Computed values

## α-BeO, Zn_i migration, path: the lowest for long-range travel within one plane, charge +2
DFT-PBEsol results
remark: not checked against measurements
migration energy barrier: 1.04 eV
ΔV_m (> 0 if the migration barrier rises under compression): 0.9 Å³
∂E_m/∂ε_biax in the (001) plane, tensile strain positive: 10 meV/%
minimum strain derivative of the migration barrier over orientations, uniaxial stress along [100] (tensile strain positive): -1 meV/%
(∂E_m/∂ε)_max over orientations, uniaxial stress along [100], tension positive: 12 meV/%

## In2O3 (Ia-3) with Ta on 1.56% of the In sites (4.8×10²⁰ cm⁻³), periodic array of neutral dopants, site beside 6 O, at the undoped r2SCAN lattice, site symmetry 2, no spin-orbit coupling
DFT (r2SCAN) results
remark: the same calculation in HSE06 missed its lab check; another form is close in energy, and other methods may prefer it
calculated doping-induced change in the separation of the host-like conduction and valence band edges: 0.021 eV

## amorphous GaZnO_x (Ga/Zn = 1/5), Zn atom (with a share of the trapped electrons; neighbours O at 1.99, 2.01 and 2.13 Å; nearest metal Zn at 2.48 Å; 1.72 Å from the defect) at an O vacancy holding one H (charge -1; as H on metal; the missing O was bonded to 4 Zn; nearest metals Zn at 1.6 Å, Zn at 1.7 Å, Zn at 1.7 Å, Zn at 2.2 Å and Zn at 3.5 Å)
LAK ΔSCF on r2SCAN geometries results
remark: not checked against measurements; a learned potential made the glass; metals trap two of the electrons, and in HSE06 such forms are almost never as stable as charge +1; without the cell's charged background, about 0.2 eV higher per unit of positive charge
XPS chemical shift ΔE_b of the Zn 2p level relative to its mean in the defect-free film: 0.22 eV

## diamond cubic Si [Fd-3m, No. 227], C_Si-Te_Si pair, charge +1, spin 1/2, about C3v symmetry, nucleus: Si with 4 Si at 2.35 to 2.36 Å, 8.29 Å from the atom with the most spin, mean of 3 alike
hybrid DFT (HSE06) results
remark: sensitive to the k-mesh; the isotropic part lacks core polarization
isotropic hyperfine constant a(²⁹Si): -4.81 MHz
silicon-29 dipolar hyperfine coupling constant (A∥ − A_iso)/2: -0.35 MHz

## clean TiN(100) slab, C atom (in C9H24N3Zr; bonded to 3 H and N; one of 3 alike) of the adsorbed product of the step Zr(NEtMe)4 → Zr(NEtMe)3* + NEtMe*, coverage = 0.86/nm2
PBEsol ΔSCF on r2SCAN+rVV10 geometries results
remark: its lab check passed, but had no case like this; the product may have lower forms; the hole is probably overscreened in this small cell
C 1s core-level binding energy relative to E_F (calibrated against one experimental peak): 286.49 eV

## TaBr5* ⟶ TaBr4* + Br* on a 6.5 nm⁻² Br-precovered, Si-terminated TaSi2(10-12) surface, surface cell area 1.53 nm²
r2SCAN+rVV10//rev-vdW-DF2 results
remark: the same calculation in rev-vdW-DF2 missed its lab check on clean surfaces' barriers; only an estimate, as no saddle converged
E_a from the adsorbed reactant: 1.55 eV
transition-state level on the energy profile, with the gas-phase reactant as zero: 1.01 eV

## amorphous InZnO_x (In/Zn = 1/5), Zn atom (neighbours O at 1.93, 1.98, 2.00 and 2.06 Å; nearest metal Zn at 2.76 Å), pristine, quenched model 5
r2SCAN ΔSCF results
remark: not checked against measurements; a learned potential made the glass
XPS chemical shift ΔE_b of the Zn 2p level relative to its mean in the defect-free film: -0.07 eV

## a shorted capacitor of polar (Pca21) Hf0.5Zr0.5O2 (111) between Ir(111) electrodes, 6 cation planes thick, ordered alloy, fcc Ir strained to fit the film, abrupt single-domain model, polarization counted from cubic fluorite, with 1/2 O added and 1/2 H added for each outermost cation at its top interface, polarized away from the top interface, at the interface that the polarization points away from
r2SCAN+rVV10 results
remark: not checked against measurements
max. height of film O above the film's terminating cation layer: 1.99 Å

## the reaction Ir(CH2CHCH2)3* → Ir(CH2CHCH2)2(CH2CHCH)* + H* on Ir(211) precovered with 7.7 O per nm², 1.82 nm² cell
harmonic transition-state theory on RPBE//rev-vdW-DF2 results
remark: may be too fast, as any rise to the separated fragments isn't counted
log10(k_f/s⁻¹) at 200 °C: -11.5
log10(k_f/s⁻¹) at 300 °C: -7.5
log10(k_f/s⁻¹) at 400 °C: -4.7
log10 of the unblocked reaction probability per gas-surface encounter at 300 °C (no blocking by the layer): -26.8

## S-covered Rh(111) at a coverage of 4.0 S atoms/nm², starting from the clean surface, removal of one surface atom as Rh(g), 0.75 nm² surface cell
r2SCAN+rVV10 results
remark: not checked against measurements; an upper bound; r2SCAN+rVV10's magnetism here may be an artefact
lowest removal energy found among the sites, with any ligands supplied by the surface: 7.51 eV

## beta-Ga2O3 [C2/m], Ca on Ga's site next to Si on Ga's site, charge +1, spin 1/2, on the Ga site with 4 O at a mean 1.84 Å and the Ga site with 6 O at a mean 2.00 Å, about C1 symmetry, nucleus: O with 3 Ga at 1.86 to 1.97 Å, 2.71 Å from the atom with the most spin
r2SCAN on HSE06 geometries results
¹⁷O nuclear quadrupole coupling e²Qq/h: 6.35 MHz
Voronoi atomic spin population ρ: 0.069 electrons

## amorphous InGaO_x (In/Ga = 2/1), In atom (bonded to 6 O; 3.90 Å from the defect) at interstitial H (charge -1; as H on metal; nearest metals Ga at 1.7 Å, In at 1.9 Å, Ga at 3.0 Å, In at 3.2 Å and In at 3.4 Å)
DFT (r2SCAN) results
remark: such values missed their lab check, which had only other elements; a learned potential made the glass; the structure isn't a minimum in HSE06; usually not the lowest form at this charge; the sign means little, as η is near 1
¹¹⁵In C_Q: 90 MHz
quadrupolar asymmetry: 0.93

## dissociation of adsorbed SiH3Br into adsorbed SiH3 and Br on Si/Ti-terminated C54 TiSi2(131) (a < b < c setting)
r2SCAN+rVV10//rev-vdW-DF2 results
remark: the same calculation in rev-vdW-DF2 missed its lab check; the saddle has no imaginary mode on a rigid slab; it probably has a faster way to split; the saddle is mainly another motion than the bond's breaking
E_a from the adsorbed reactant: 0.58 eV
transition-state level on the energy profile, with the gas-phase reactant as zero: -1.13 eV

## an In vacancy near the interface of Al2O3 on In0.5Ga0.5As(110), 2.6 Å into the In0.5Ga0.5As from interface 2, the lower (110) face of In0.5Ga0.5As against Al2O3, at a site bonded to 4 As, Fermi level at the VBM of In0.5Ga0.5As, against tetragonal In
hybrid DFT (HSE06) results
remark: one site in one model; includes a wider rearrangement of the stack; a hybrid's energy for a metal is a doubtful reference; not checked against measurements
formation energy of the defect with charge q = 0: 2.45 eV

## reaction Cu(hfac)(cod)* → Cu(CF3C(O)CC(CF3)O)(cod)* + H* on Al/Cu-terminated η2-CuAl(001) (axes b < c < a), cod: 1,5-cyclooctadiene, hfac: hexafluoroacetylacetonate
RPBE//rev-vdW-DF2 results
remark: an adsorbed state has a lower form, perhaps behind a barrier; it probably has a faster way to split
E_a from the adsorbed reactant: 2.79 eV

## zinc-blende Si0.5Ge0.5, Ta_Si, an ordered alloy, charge 0, spin 1/2, about D2d symmetry, nucleus: Ge with 3 Si at 2.39 to 2.40 Å and 1 Ta at 2.53 Å, 2.53 Å from the atom with the most spin, mean of 4 alike
hybrid DFT (HSE06) results
remark: the isotropic part lacks core polarization
⁷³Ge Fermi contact hyperfine interaction: 14.6 MHz
anisotropic ⁷³Ge hyperfine coupling constant b (A∥ = a + 2b): 0.60 MHz